When technetium replacing silicon (Tc_{Si}) in 4H-SiC (space group P6₃mc) (minimum-energy configuration at every charge state) is calculated with DD-r²SCAN (remark: not checked against measurements), the lowest eigenvalue of the elastic dipole tensor in charge state 0 (positive for lattice expansion) is 6.6 eV, the intermediate principal elastic dipole component, charge 0 (sign convention: positive = expansive) is 9.1 eV and the highest principal component of the elastic dipole tensor, P_max (charge state 0, positive for expansion of the host) is 11.7 eV.
We ran DD-r²SCAN on silicon replacing hafnium (Si_{Hf}) in ferroelectric orthorhombic HfO₂ (minimum-energy configuration at every charge state) (remark: not checked against measurements) and found that its lowest eigenvalue of the elastic dipole tensor in charge state 0 (positive for lattice expansion) is -13.8 eV, its intermediate principal elastic dipole component, charge 0 (sign convention: positive = expansive) is -7.5 eV and its highest principal component of the elastic dipole tensor, P_max (charge state 0, positive for expansion of the host) is 6.7 eV.